Computed values

With PBEsol, we obtain for GaNi2S3 (Cc, monoclinic) a volume per atom of 16.6 A^3/atom.